Simulation summary

crystal  space group  case  theory  remark  lowest optical phonon frequency at Γ (imaginary shown as negative) [cm^-1]
KLiTa2O6  Pmm2  -  SevenNet-0+D3(BJ) (machine-learned potential)  -  73.32
BaSrZr2O6  Amm2  -  rigid-ion Morse (force field)  doubtful  75.83
Zn2SSe  P-4m2  -  vdW-DF2  -  68.84
Ga2BP3  Imm2  (001) in-plane biaxial strain of +3%  DFT (PBEsol)  -  106.9
NbMoW2S4Se4  P-6m2  -  GFN1-xTB (tight binding)  -  12.13
HfTiVN3  I4mm  -  MACE-MPA-0 (machine-learned potential)  -  118.0
B2 BeNi  -  (001) in-plane biaxial strain of +1.6%  PET-MAD-S 1.6 (machine-learned potential)  -  476.8
sulvanite-type Cu3NbS4  -  -1% uniaxial deformation along [001]  r2SCAN meta-GGA  -  57.26